First-principles data

crystal & system & method & shortest W–W bond length [Å] & longest W–W bond length [Å] & bond length between surface W and adsorbate Hf [Å] \\
\hline
bare W(110) & surface W atom (bonded to 10 W, and to Hf of the adsorbate; 0.1 Å below the adsorbate-free surface's top heavy atom) beside intact adsorbed Hf(OMe)4, coverage 0.88 per nm² & r²SCAN+rVV10 & 2.62 & 3.32 & 2.76 \\